Compound	Symmetry	System	Functional	Result
GaInSb2	Cm	-	MACE-MPA-0 (machine-learned potential)	VRH shear modulus G 21.86 GPa; E_VRH 56.34 GPa; Poisson's ratio ν_H in the Hill approximation 0.288; empirically predicted hardness H_V 3.302 GPa; longitudinal sound speed in the polycrystalline material 3.684 km/s; transverse elastic wave velocity in the polycrystal 2.009 km/s
La2AgMg	Amm2	on the lattice of Sr2AgMg	SevenNet-l3i5 (machine-learned potential)	wavenumber of the lowest-lying optical phonon at the Brillouin zone centre (negative if imaginary) 44.43 1/cm
Al2ZnNiEu	I4mm	-	GGA-PBEsol	B_0 81 GPa
Sn2TeSe2S4	C2	-	HSE06+D3(BJ)	reciprocal of the direction-averaged inverse hole effective mass 0.556 mₑ; VRH shear modulus G 22.06 GPa; E_VRH 55.58 GPa; highest phonon frequency at q = 0 for the cell used in the calculation 328.7 1/cm; energy of mixing ΔE_mix (reference states: Sn2TeS6 and Sn2TeSe6, both in space group P-31m) 3.863 meV atom⁻¹; Poisson's ratio ν_H in the Hill approximation 0.260